Relaxed structures from a DFT study of interstitial B at the Si core of the basal 30° Shockley partial in SiC (P63mc)

They can include metastable forms and reference structures, such as a clean host or a free molecule. Learned potentials proposed many of the starting structures, and made any amorphous part.

The defect in the perfect supercell (BC448Si448, charge +1), relaxed in r2SCAN:
897
Lattice="18.6574 -20.1532 -1.5388 18.6574 20.1532 1.5388 0 0 12.3107" pbc="T T T"
Si 17.726 -17.604 -0.062
C 17.764 -15.724 -0.022
Si 15.982 -15.106 -0.014
Si 21.317 -15.11 -0.011
C 15.989 -13.223 -0.008
C 21.32 -13.228 -0.003
Si 14.211 -12.593 -0.006
Si 19.543 -12.591 -0.008
Si 24.877 -12.598 0
C 14.214 -10.701 -0.004
C 19.545 -10.701 -0.004
C 24.876 -10.704 -0.001
Si 10.662 -10.079 -0.002
Si 15.991 -10.075 -0.004
Si 21.322 -10.075 -0.003
Si 26.653 -10.079 0
C 10.663 -8.191 -0.001
C 15.992 -8.189 -0.002
C 21.323 -8.189 -0.002
C 26.653 -8.19 0
Si 7.11 -7.562 0.001
Si 12.44 -7.559 -0.001
Si 17.769 -7.556 -0.002
Si 23.1 -7.557 -0.001
Si 28.43 -7.559 0.001
C 7.111 -5.666 0.003
C 12.44 -5.664 0
C 17.77 -5.663 -0.001
C 23.1 -5.664 -0.001
C 28.43 -5.664 0
Si 5.336 -5.047 0.003
Si 10.665 -5.042 0.001
Si 15.993 -5.039 -0.001
Si 21.323 -5.039 -0.001
Si 26.652 -5.04 0
Si 31.981 -5.041 0.001
C 5.337 -3.156 0.005
C 10.665 -3.153 0.002
C 15.993 -3.151 0
C 21.323 -3.151 -0.001
C 26.653 -3.152 -0.001
C 31.983 -3.151 -0.001
Si 3.566 -2.537 -0.006
Si 8.89 -2.523 0.003
Si 14.217 -2.52 0.001
Si 19.546 -2.519 0
Si 24.875 -2.52 -0.001
Si 30.203 -2.521 -0.001
C 3.566 -0.638 -0.016
C 8.888 -0.628 0.004
C 14.216 -0.625 0.002
C 19.546 -0.625 0
C 24.875 -0.625 -0.001
C 30.203 -0.626 -0.004
C 35.52 -0.618 -0.012
Si 5.348 -0.01 0
Si 10.666 -0.003 0.003
Si 15.994 -0.001 0.001
Si 21.323 -0.001 -0.001
C 18.688 -18.292 1.426
C 15.104 -15.742 1.526
C 20.437 -15.723 1.543
Si 18.651 -15.109 1.523
C 13.327 -13.229 1.533
C 18.657 -13.228 1.531
C 23.985 -13.233 1.536
Si 16.878 -12.594 1.531
Si 22.212 -12.593 1.536
C 11.551 -10.703 1.537
C 16.881 -10.702 1.534
C 22.211 -10.702 1.536
Si 13.327 -10.078 1.536
Si 18.657 -10.075 1.535
Si 23.988 -10.077 1.538
C 7.998 -8.192 1.539
C 13.328 -8.19 1.538
C 18.658 -8.189 1.536
C 23.988 -8.19 1.538
C 29.318 -8.19 1.54
Si 9.775 -7.561 1.539
Si 15.104 -7.557 1.537
Si 20.434 -7.557 1.537
Si 25.765 -7.558 1.539
C 9.776 -5.666 1.54
C 15.105 -5.664 1.538
C 20.435 -5.663 1.538
C 25.765 -5.664 1.538
C 31.095 -5.664 1.54
Si 8.002 -5.045 1.541
Si 13.329 -5.04 1.539
Si 18.658 -5.038 1.538
Si 23.988 -5.039 1.538
Si 29.317 -5.041 1.539
C 8.002 -3.155 1.543
C 13.329 -3.152 1.54
C 18.658 -3.151 1.538
C 23.988 -3.151 1.538
C 29.318 -3.152 1.538
Si 6.229 -2.53 1.545
Si 11.554 -2.521 1.541
Si 16.882 -2.519 1.539
Si 22.211 -2.519 1.538
Si 27.54 -2.52 1.538
Si 32.866 -2.521 1.538
C 6.227 -0.632 1.544
C 11.552 -0.626 1.542
C 16.881 -0.625 1.54
C 22.211 -0.625 1.538
C 27.54 -0.626 1.537
C 32.869 -0.625 1.534
C 0.873 -0.507 1.512
Si 8.006 -0.006 1.543
Si 13.329 -0.002 1.541
Si 18.658 -0.001 1.539
Si 23.987 -0.001 1.538
Si 29.315 -0.002 1.535
Si 34.637 0.004 1.524
C 2.558 1.862 1.513
C 7.992 1.883 1.545
C 13.327 1.887 1.541
C 18.657 1.888 1.539
C 23.987 1.887 1.537
C 29.317 1.887 1.534
C 34.633 1.889 1.514
Si 9.774 2.517 1.543
Si 15.105 2.519 1.54
Si 20.434 2.519 1.538
Si 25.763 2.518 1.536
Si 31.091 2.519 1.53
C 4.421 4.387 1.544
C 9.77 4.412 1.542
C 15.103 4.414 1.54
C 20.434 4.414 1.539
C 25.764 4.413 1.536
C 31.095 4.413 1.531
Si 7.995 5.036 1.542
Si 13.327 5.037 1.541
Si 18.657 5.037 1.54
Si 23.987 5.037 1.537
Si 29.316 5.037 1.534
C 7.994 6.923 1.54
C 13.326 6.926 1.541
C 18.657 6.927 1.54
C 23.988 6.926 1.538
C 29.318 6.925 1.535
Si 11.55 7.556 1.541
Si 16.881 7.557 1.541
Si 22.211 7.556 1.539
Si 27.541 7.556 1.537
C 11.55 9.451 1.54
C 16.881 9.453 1.541
C 22.211 9.452 1.54
C 27.543 9.45 1.538
Si 13.327 10.075 1.54
Si 18.658 10.075 1.541
Si 23.989 10.074 1.54
C 13.327 11.964 1.54
C 18.659 11.968 1.543
C 23.989 11.964 1.541
Si 15.103 12.595 1.541
Si 20.435 12.596 1.542
C 15.103 14.491 1.542
C 20.436 14.497 1.545
Si 16.875 17.641 1.541
Si 2.795 -0.097 1.57
Si 4.426 2.495 1.565
Si 18.662 15.125 1.551
C 18.668 17.04 1.562
Si 20.51 -17.573 1.665
B 1.283 0.987 2.22
Si 17.796 -17.657 3.064
C 17.781 -15.765 3.054
Si 15.993 -15.123 3.063
Si 21.333 -15.097 3.092
C 15.997 -13.235 3.069
C 21.324 -13.22 3.077
Si 14.215 -12.599 3.072
Si 19.545 -12.592 3.072
Si 24.877 -12.597 3.077
C 14.217 -10.705 3.074
C 19.545 -10.701 3.073
C 24.876 -10.704 3.076
Si 10.662 -10.079 3.076
Si 15.992 -10.077 3.074
Si 21.323 -10.076 3.075
Si 26.654 -10.079 3.078
C 10.663 -8.191 3.077
C 15.993 -8.19 3.075
C 21.323 -8.189 3.076
C 26.653 -8.19 3.078
Si 7.112 -7.564 3.079
Si 12.44 -7.559 3.077
Si 17.769 -7.557 3.075
Si 23.1 -7.558 3.077
Si 28.43 -7.559 3.078
C 7.115 -5.671 3.08
C 12.441 -5.665 3.078
C 17.77 -5.663 3.076
C 23.1 -5.664 3.077
C 28.43 -5.664 3.078
Si 5.341 -5.054 3.083
Si 10.665 -5.042 3.079
Si 15.993 -5.039 3.077
Si 21.323 -5.039 3.077
Si 26.652 -5.04 3.077
Si 31.982 -5.042 3.079
C 5.348 -3.169 3.086
C 10.665 -3.153 3.08
C 15.993 -3.151 3.078
C 21.323 -3.151 3.077
C 26.653 -3.151 3.077
C 31.983 -3.151 3.077
Si 3.582 -2.551 3.1
Si 8.891 -2.523 3.082
Si 14.217 -2.52 3.079
Si 19.546 -2.519 3.077
Si 24.875 -2.52 3.077
Si 30.204 -2.521 3.076
C 3.611 -0.667 3.105
C 8.889 -0.628 3.083
C 14.216 -0.625 3.08
C 19.546 -0.625 3.078
C 24.876 -0.625 3.076
C 30.206 -0.626 3.074
C 35.516 -0.637 3.074
Si 5.368 -0.016 3.098
Si 10.666 -0.003 3.082
Si 15.993 -0.001 3.079
Si 21.322 -0.001 3.077
Si 26.651 -0.002 3.075
Si 31.979 -0.001 3.073
C 5.324 1.876 3.096
C 10.661 1.886 3.081
C 15.992 1.888 3.079
C 21.322 1.888 3.077
C 26.652 1.887 3.075
C 31.986 1.887 3.07
Si 7.112 2.517 3.084
Si 12.44 2.518 3.08
Si 17.769 2.519 3.078
Si 23.099 2.518 3.076
Si 28.428 2.518 3.073
Si 33.759 2.52 3.06
C 7.103 4.41 3.08
C 12.437 4.413 3.08
C 17.769 4.414 3.078
C 23.099 4.413 3.076
C 28.43 4.413 3.073
Si 5.329 5.034 3.082
Si 10.662 5.037 3.08
Si 15.992 5.037 3.079
Si 21.322 5.037 3.077
Si 26.651 5.037 3.075
Si 31.98 5.038 3.069
C 10.661 6.925 3.079
C 15.992 6.927 3.079
C 21.322 6.926 3.078
C 26.653 6.925 3.075
Si 8.885 7.556 3.079
Si 14.216 7.557 3.08
Si 19.546 7.557 3.079
Si 24.876 7.556 3.077
Si 30.206 7.556 3.074
C 8.884 9.45 3.078
C 14.216 9.452 3.079
C 19.546 9.453 3.08
C 24.877 9.451 3.078
Si 10.661 10.075 3.079
Si 15.992 10.075 3.08
Si 21.323 10.074 3.079
Si 26.654 10.073 3.077
C 15.993 11.967 3.08
C 21.323 11.966 3.08
Si 12.437 12.594 3.079
Si 17.77 12.596 3.081
Si 23.101 12.592 3.08
C 17.77 14.497 3.083
C 23.101 14.491 3.082
Si 15.989 15.111 3.079
Si 21.325 15.111 3.084
C 15.99 17.003 3.078
C 21.33 17.018 3.089
Si 19.561 17.648 3.106
C 18.673 -18.276 4.606
Si 20.449 -17.624 4.649
C 15.107 -15.743 4.602
C 20.436 -15.735 4.619
Si 18.66 -15.117 4.606
C 13.328 -13.229 4.61
C 18.656 -13.231 4.606
C 23.989 -13.226 4.618
Si 16.879 -12.596 4.609
Si 22.214 -12.589 4.618
C 11.551 -10.703 4.614
C 16.881 -10.703 4.612
C 22.212 -10.699 4.615
Si 13.327 -10.079 4.613
Si 18.657 -10.075 4.612
Si 23.989 -10.076 4.616
C 7.998 -8.192 4.618
C 13.328 -8.191 4.615
C 18.657 -8.189 4.614
C 23.988 -8.189 4.616
C 29.318 -8.19 4.617
Si 9.775 -7.561 4.617
Si 15.104 -7.558 4.614
Si 20.434 -7.557 4.615
Si 25.765 -7.558 4.617
C 9.777 -5.666 4.618
C 15.105 -5.664 4.616
C 20.435 -5.663 4.615
C 25.765 -5.664 4.616
C 31.095 -5.664 4.618
Si 8.002 -5.045 4.62
Si 13.329 -5.04 4.617
Si 18.658 -5.038 4.615
Si 23.988 -5.039 4.616
Si 29.317 -5.041 4.617
C 8.004 -3.155 4.622
C 13.329 -3.152 4.618
C 18.658 -3.151 4.616
C 23.988 -3.151 4.615
C 29.318 -3.152 4.616
Si 6.232 -2.528 4.627
Si 11.554 -2.521 4.619
Si 16.882 -2.519 4.617
Si 22.211 -2.519 4.616
Si 27.54 -2.52 4.615
Si 32.867 -2.524 4.617
C 6.237 -0.632 4.632
C 11.552 -0.626 4.62
C 16.881 -0.625 4.617
C 22.211 -0.625 4.616
C 27.541 -0.626 4.614
C 32.868 -0.628 4.613
Si 2.639 0.021 4.568
Si 8.009 -0.004 4.627
Si 13.329 -0.002 4.619
Si 18.658 -0.001 4.617
Si 23.987 -0.001 4.615
Si 29.316 -0.002 4.613
Si 34.636 -0.009 4.622
C 7.998 1.886 4.623
C 13.327 1.887 4.619
C 18.657 1.888 4.617
C 23.987 1.887 4.615
C 29.319 1.887 4.611
C 34.674 1.878 4.589
Si 9.777 2.518 4.621
Si 15.104 2.519 4.618
Si 20.434 2.519 4.616
Si 25.763 2.518 4.613
Si 31.093 2.519 4.607
C 4.447 4.417 4.624
C 9.772 4.412 4.619
C 15.103 4.414 4.618
C 20.434 4.414 4.616
C 25.764 4.413 4.613
C 31.096 4.412 4.608
Si 7.997 5.037 4.62
Si 13.327 5.037 4.619
Si 18.657 5.037 4.617
Si 23.987 5.037 4.615
Si 29.316 5.037 4.611
C 7.995 6.924 4.618
C 13.326 6.926 4.618
C 18.657 6.927 4.618
C 23.988 6.926 4.616
C 29.319 6.925 4.613
Si 11.55 7.556 4.618
Si 16.88 7.557 4.618
Si 22.211 7.556 4.617
Si 27.541 7.556 4.614
C 27.543 9.45 4.616
C 11.549 9.451 4.618
C 16.881 9.453 4.619
C 22.211 9.452 4.618
Si 13.326 10.074 4.618
Si 18.657 10.074 4.619
Si 23.989 10.073 4.617
C 13.327 11.964 4.618
C 18.658 11.966 4.619
C 23.99 11.963 4.618
Si 15.103 12.594 4.619
Si 20.435 12.593 4.62
C 15.103 14.49 4.619
C 20.436 14.492 4.621
Si 18.66 15.111 4.621
C 18.661 17.018 4.628
Si 16.867 17.617 4.62
C 0.884 -0.667 4.674
C 2.705 1.907 4.679
Si 4.472 2.528 4.652
Si 18.617 20.056 4.739
Si 17.764 -17.631 6.139
C 17.767 -15.74 6.14
Si 15.989 -15.113 6.143
C 15.991 -13.227 6.147
Si 14.213 -12.595 6.149
Si 19.545 -12.593 6.148
C 19.546 -10.701 6.15
C 3.546 -0.617 6.138
C 31.991 1.886 6.141
Si 28.427 2.518 6.149
Si 33.768 2.518 6.139
C 28.429 4.413 6.149
Si 31.983 5.037 6.146
Si 21.326 -15.109 6.158
C 21.323 -13.224 6.153
Si 24.879 -12.594 6.158
C 14.215 -10.702 6.152
C 24.876 -10.702 6.156
Si 10.662 -10.079 6.154
Si 15.991 -10.076 6.151
Si 21.323 -10.075 6.153
Si 26.654 -10.078 6.156
C 10.663 -8.191 6.155
C 15.993 -8.189 6.153
C 21.323 -8.188 6.154
C 26.653 -8.19 6.156
Si 7.109 -7.561 6.157
Si 12.44 -7.559 6.154
Si 17.769 -7.556 6.153
Si 23.1 -7.557 6.155
Si 28.43 -7.559 6.156
C 7.11 -5.665 6.158
C 12.44 -5.664 6.155
C 17.77 -5.663 6.154
C 23.1 -5.664 6.155
C 28.43 -5.664 6.155
Si 5.334 -5.043 6.16
Si 10.665 -5.041 6.157
Si 15.993 -5.039 6.155
Si 21.323 -5.039 6.154
Si 26.653 -5.04 6.155
Si 31.982 -5.042 6.157
C 5.333 -3.152 6.161
C 10.665 -3.152 6.159
C 15.993 -3.151 6.156
C 21.323 -3.151 6.154
C 26.653 -3.152 6.154
C 31.983 -3.152 6.156
Si 3.559 -2.512 6.161
Si 8.891 -2.522 6.161
Si 14.217 -2.52 6.157
Si 19.546 -2.519 6.155
Si 24.875 -2.52 6.154
Si 30.204 -2.521 6.154
C 8.891 -0.627 6.164
C 14.216 -0.625 6.158
C 19.546 -0.625 6.155
C 24.876 -0.625 6.154
C 30.205 -0.626 6.152
C 35.535 -0.63 6.156
Si 5.329 -0.006 6.161
Si 10.668 -0.002 6.161
Si 15.993 -0.001 6.157
Si 21.322 -0.001 6.155
Si 26.651 -0.002 6.153
Si 31.979 -0.003 6.152
C 5.348 1.885 6.175
C 10.663 1.887 6.16
C 15.992 1.888 6.157
C 21.322 1.888 6.155
C 26.652 1.887 6.151
Si 7.12 2.517 6.167
Si 12.44 2.519 6.158
Si 17.769 2.519 6.156
Si 23.099 2.518 6.154
C 7.11 4.412 6.161
C 12.438 4.413 6.158
C 17.768 4.414 6.156
C 23.099 4.413 6.154
Si 5.338 5.042 6.164
Si 10.662 5.037 6.158
Si 15.992 5.037 6.157
Si 21.322 5.037 6.155
Si 26.651 5.037 6.152
C 10.661 6.925 6.157
C 15.992 6.926 6.157
C 21.322 6.926 6.156
C 26.653 6.925 6.153
Si 8.885 7.556 6.157
Si 14.215 7.556 6.157
Si 19.546 7.556 6.157
Si 24.876 7.555 6.154
Si 30.206 7.556 6.151
C 8.884 9.45 6.156
C 14.215 9.452 6.157
C 19.546 9.452 6.157
C 24.877 9.451 6.156
Si 10.661 10.074 6.157
Si 15.992 10.074 6.157
Si 21.323 10.073 6.157
Si 26.654 10.073 6.155
C 15.992 11.965 6.158
C 21.323 11.964 6.158
Si 12.438 12.594 6.157
Si 17.769 12.593 6.158
Si 23.102 12.59 6.159
C 17.77 14.492 6.16
C 23.103 14.485 6.16
Si 15.99 15.107 6.16
Si 21.328 15.102 6.164
C 15.99 16.998 6.16
C 21.328 16.992 6.166
Si 19.551 17.602 6.189
Si 18.653 -20.15 7.685
C 18.652 -18.261 7.673
Si 20.429 -17.632 7.685
C 15.099 -15.738 7.68
C 20.431 -15.738 7.69
Si 18.654 -15.108 7.679
C 13.325 -13.227 7.688
C 18.656 -13.224 7.685
C 23.987 -13.228 7.695
Si 16.878 -12.592 7.686
Si 22.213 -12.591 7.692
C 11.55 -10.702 7.692
C 16.88 -10.7 7.689
C 22.211 -10.7 7.692
Si 13.326 -10.077 7.691
Si 18.656 -10.075 7.689
Si 23.989 -10.077 7.694
C 7.997 -8.19 7.695
C 13.328 -8.189 7.692
C 18.658 -8.188 7.691
C 23.988 -8.19 7.694
C 29.318 -8.19 7.695
Si 9.775 -7.56 7.694
Si 15.104 -7.557 7.692
Si 20.434 -7.556 7.693
Si 25.765 -7.558 7.694
C 9.775 -5.665 7.695
C 15.105 -5.663 7.693
C 20.435 -5.663 7.693
C 25.765 -5.664 7.694
C 31.095 -5.664 7.696
Si 7.999 -5.042 7.697
Si 13.329 -5.04 7.694
Si 18.658 -5.038 7.693
Si 23.988 -5.039 7.693
Si 29.317 -5.041 7.694
C 7.999 -3.152 7.698
C 13.329 -3.151 7.696
C 18.658 -3.151 7.694
C 23.988 -3.151 7.693
C 29.318 -3.152 7.693
Si 6.224 -2.522 7.699
Si 11.554 -2.521 7.697
Si 16.882 -2.519 7.694
Si 22.211 -2.519 7.693
Si 27.54 -2.521 7.693
Si 32.869 -2.522 7.695
C 0.892 -0.63 7.704
C 6.22 -0.627 7.699
C 11.553 -0.626 7.699
C 16.881 -0.625 7.695
C 22.211 -0.625 7.693
C 27.54 -0.626 7.691
C 32.869 -0.626 7.69
Si 2.671 -0.005 7.687
Si 8 -0.003 7.7
Si 13.33 -0.001 7.697
Si 18.658 -0.001 7.694
Si 23.987 -0.001 7.692
Si 29.314 -0.002 7.69
Si 34.641 -0.003 7.691
C 2.671 1.885 7.706
C 8.001 1.886 7.705
C 13.326 1.887 7.698
C 18.657 1.888 7.695
C 23.987 1.887 7.692
C 29.319 1.887 7.686
C 34.649 1.886 7.679
Si 4.449 2.519 7.705
Si 9.778 2.518 7.701
Si 15.104 2.519 7.696
Si 20.434 2.519 7.694
Si 25.763 2.518 7.691
Si 31.093 2.519 7.682
C 4.443 4.413 7.698
C 9.774 4.412 7.698
C 15.103 4.414 7.696
C 20.434 4.414 7.694
C 25.764 4.413 7.691
C 31.095 4.413 7.684
Si 7.999 5.037 7.699
Si 13.327 5.037 7.697
Si 18.657 5.037 7.695
Si 23.987 5.037 7.692
Si 29.316 5.037 7.688
C 7.996 6.925 7.697
C 13.326 6.926 7.696
C 18.657 6.927 7.696
C 23.988 6.926 7.693
C 29.319 6.925 7.69
Si 11.55 7.556 7.697
Si 16.88 7.556 7.696
Si 22.211 7.556 7.694
Si 27.541 7.556 7.692
C 11.549 9.451 7.696
C 16.88 9.452 7.696
C 22.211 9.452 7.696
C 27.543 9.45 7.694
Si 13.326 10.074 7.696
Si 18.657 10.074 7.697
Si 23.989 10.073 7.695
C 13.326 11.963 7.696
C 18.657 11.964 7.698
C 23.989 11.962 7.697
Si 15.103 12.592 7.697
Si 20.435 12.59 7.699
C 15.103 14.488 7.698
C 20.435 14.486 7.7
Si 18.656 15.1 7.706
C 18.654 16.985 7.712
Si 16.878 17.624 7.701
Si 18.654 20.139 7.724
Si 17.744 -17.617 9.191
C 17.759 -15.729 9.212
Si 15.982 -15.108 9.218
Si 21.321 -15.106 9.224
C 15.988 -13.223 9.224
C 21.321 -13.223 9.228
Si 14.211 -12.593 9.227
Si 19.544 -12.589 9.224
Si 24.876 -12.599 9.235
C 14.214 -10.7 9.229
C 19.545 -10.698 9.228
C 24.875 -10.705 9.234
Si 10.661 -10.078 9.231
Si 15.99 -10.075 9.228
Si 21.323 -10.075 9.23
Si 26.653 -10.079 9.234
C 10.662 -8.19 9.232
C 15.992 -8.188 9.23
C 21.323 -8.188 9.232
C 26.653 -8.191 9.233
Si 7.109 -7.561 9.234
Si 12.439 -7.558 9.232
Si 17.769 -7.556 9.231
Si 23.1 -7.557 9.232
Si 28.43 -7.559 9.234
C 7.109 -5.665 9.235
C 12.44 -5.664 9.233
C 17.77 -5.663 9.232
C 23.1 -5.663 9.232
C 28.43 -5.664 9.233
Si 5.334 -5.043 9.236
Si 10.664 -5.041 9.234
Si 15.993 -5.039 9.232
Si 21.323 -5.039 9.232
Si 26.652 -5.04 9.233
Si 31.982 -5.041 9.235
C 5.333 -3.153 9.237
C 10.664 -3.152 9.236
C 15.993 -3.151 9.233
C 21.323 -3.151 9.232
C 26.653 -3.152 9.232
C 31.983 -3.152 9.233
Si 3.559 -2.521 9.234
Si 8.889 -2.522 9.237
Si 14.218 -2.52 9.234
Si 19.546 -2.519 9.233
Si 24.875 -2.52 9.232
Si 30.204 -2.521 9.232
C 3.556 -0.626 9.233
C 8.887 -0.627 9.238
C 14.217 -0.625 9.236
C 19.546 -0.625 9.233
C 24.875 -0.625 9.231
C 30.202 -0.626 9.229
C 35.535 -0.623 9.229
Si 5.335 -0.003 9.236
Si 10.665 -0.002 9.237
Si 15.994 -0.001 9.234
Si 21.323 -0.001 9.232
Si 26.651 -0.002 9.23
Si 31.974 -0.001 9.226
C 5.332 1.886 9.245
C 10.661 1.886 9.24
C 15.992 1.888 9.235
C 21.322 1.888 9.232
C 26.652 1.887 9.229
C 31.978 1.887 9.22
Si 7.11 2.518 9.241
Si 12.439 2.518 9.238
Si 17.769 2.519 9.234
Si 23.099 2.518 9.231
Si 28.427 2.518 9.226
Si 33.749 2.522 9.214
C 7.106 4.412 9.237
C 12.438 4.413 9.236
C 17.769 4.414 9.234
C 23.099 4.413 9.232
C 28.43 4.413 9.227
Si 5.332 5.038 9.236
Si 10.662 5.037 9.237
Si 15.992 5.037 9.235
Si 21.322 5.037 9.233
Si 26.652 5.037 9.229
Si 31.979 5.039 9.223
C 10.661 6.925 9.236
C 15.992 6.926 9.235
C 21.322 6.926 9.233
C 26.653 6.925 9.231
Si 8.885 7.556 9.236
Si 14.215 7.556 9.235
Si 19.546 7.557 9.235
Si 24.876 7.556 9.232
Si 30.205 7.557 9.229
C 8.884 9.45 9.235
C 14.215 9.451 9.235
C 19.546 9.453 9.236
C 24.877 9.451 9.234
Si 10.661 10.074 9.235
Si 15.991 10.073 9.235
Si 21.323 10.073 9.235
Si 26.654 10.074 9.233
C 15.991 11.963 9.236
C 21.323 11.963 9.237
Si 12.438 12.594 9.235
Si 17.768 12.591 9.239
Si 23.101 12.592 9.235
C 17.767 14.485 9.243
C 23.101 14.488 9.237
Si 15.99 15.109 9.238
Si 21.326 15.111 9.237
C 15.991 17 9.237
C 21.325 17.003 9.237
Si 19.548 17.627 9.244
C 18.629 -18.244 10.721
Si 20.404 -17.604 10.712
Si 18.646 -15.097 10.749
C 34.635 1.892 10.75
C 15.099 -15.738 10.759
C 20.421 -15.725 10.76
C 13.325 -13.226 10.766
C 18.653 -13.217 10.761
C 23.983 -13.236 10.776
Si 16.875 -12.589 10.763
Si 22.21 -12.594 10.768
C 11.55 -10.702 10.77
C 16.879 -10.698 10.767
C 22.21 -10.702 10.77
Si 13.325 -10.076 10.769
Si 18.656 -10.074 10.767
Si 23.988 -10.077 10.771
C 7.997 -8.19 10.772
C 13.327 -8.189 10.77
C 18.658 -8.188 10.77
C 23.988 -8.19 10.771
C 29.318 -8.19 10.773
Si 9.775 -7.56 10.772
Si 15.104 -7.557 10.77
Si 20.434 -7.556 10.77
Si 25.765 -7.558 10.772
C 9.775 -5.665 10.773
C 15.105 -5.663 10.771
C 20.435 -5.663 10.771
C 25.765 -5.664 10.771
C 31.095 -5.664 10.773
Si 8 -5.043 10.774
Si 13.329 -5.04 10.772
Si 18.658 -5.038 10.771
Si 23.988 -5.039 10.771
Si 29.317 -5.041 10.772
C 7.999 -3.153 10.776
C 13.329 -3.151 10.773
C 18.658 -3.151 10.771
C 23.988 -3.151 10.771
C 29.317 -3.152 10.771
Si 6.226 -2.525 10.774
Si 11.553 -2.521 10.774
Si 16.882 -2.519 10.772
Si 22.211 -2.519 10.771
Si 27.539 -2.521 10.771
Si 32.868 -2.52 10.771
C 0.889 -0.618 10.758
C 6.224 -0.629 10.774
C 11.552 -0.626 10.775
C 16.881 -0.625 10.773
C 22.211 -0.625 10.771
C 27.54 -0.626 10.769
C 32.863 -0.625 10.764
Si 2.662 0.003 10.761
Si 8.002 -0.004 10.776
Si 13.329 -0.002 10.774
Si 18.658 -0.001 10.772
Si 23.987 -0.001 10.77
Si 29.314 -0.002 10.768
Si 34.631 0.004 10.757
C 2.658 1.888 10.758
C 7.988 1.885 10.783
C 13.327 1.887 10.775
C 18.657 1.888 10.772
C 23.988 1.887 10.77
C 29.315 1.887 10.765
Si 4.435 2.519 10.774
Si 9.771 2.518 10.779
Si 15.105 2.519 10.774
Si 20.434 2.519 10.771
Si 25.764 2.518 10.768
Si 31.087 2.52 10.76
C 4.436 4.411 10.774
C 9.77 4.412 10.776
C 15.103 4.413 10.774
C 20.434 4.414 10.772
C 25.765 4.413 10.769
C 31.093 4.414 10.763
Si 7.995 5.035 10.776
Si 13.327 5.037 10.775
Si 18.657 5.037 10.773
Si 23.987 5.037 10.77
Si 29.315 5.038 10.766
C 7.994 6.923 10.775
C 13.326 6.926 10.774
C 18.657 6.927 10.773
C 23.988 6.926 10.771
C 29.318 6.926 10.768
Si 11.55 7.556 10.774
Si 16.881 7.556 10.774
Si 22.211 7.556 10.772
Si 27.54 7.556 10.769
C 11.55 9.451 10.774
C 16.881 9.452 10.774
C 22.211 9.452 10.774
C 27.542 9.451 10.771
Si 13.327 10.074 10.774
Si 18.657 10.075 10.775
Si 23.989 10.073 10.773
C 13.327 11.964 10.774
C 18.657 11.966 10.778
C 23.989 11.963 10.774
Si 15.103 12.594 10.775
Si 20.435 12.593 10.775
C 15.104 14.49 10.777
C 20.435 14.491 10.776
Si 18.658 15.112 10.778
C 18.657 17.003 10.782
Si 16.879 17.633 10.774
Si 37.276 0.022 12.248
Si 26.651 -0.002 12.308
Si 31.976 -0.001 12.304
C 5.302 1.877 12.329
C 10.66 1.886 12.315
C 15.992 1.888 12.312
C 21.323 1.888 12.31
C 26.652 1.887 12.307
C 31.974 1.887 12.299
Si 7.099 2.516 12.323
Si 12.439 2.518 12.314
Si 17.769 2.519 12.311
Si 23.099 2.518 12.309
Si 28.427 2.518 12.305
Si 33.742 2.522 12.287
C 7.1 4.408 12.316
C 12.437 4.413 12.313
C 17.769 4.414 12.311
C 23.099 4.413 12.309
C 28.429 4.413 12.305
Si 5.324 5.029 12.313
Si 10.661 5.037 12.314
Si 15.992 5.037 12.312
Si 21.322 5.037 12.31
Si 26.651 5.037 12.307
Si 31.978 5.04 12.301
C 10.661 6.925 12.313
C 15.992 6.926 12.313
C 21.323 6.926 12.311
C 26.653 6.925 12.308
Si 8.885 7.556 12.313
Si 14.216 7.557 12.313
Si 19.546 7.557 12.312
Si 24.876 7.556 12.31
Si 30.204 7.558 12.306
C 8.884 9.45 12.312
C 14.216 9.453 12.313
C 19.546 9.453 12.313
C 24.877 9.451 12.311
Si 10.661 10.075 12.312
Si 15.993 10.076 12.313
Si 21.323 10.075 12.313
Si 26.654 10.074 12.31
C 15.994 11.967 12.314
C 21.323 11.966 12.314
Si 12.437 12.594 12.312
Si 17.77 12.598 12.317
Si 23.101 12.593 12.313
C 17.773 14.501 12.322
C 23.101 14.49 12.314
Si 15.991 15.114 12.315
Si 21.325 15.11 12.312
C 15.993 17.005 12.315
C 21.324 17.003 12.313
Si 19.549 17.64 12.313
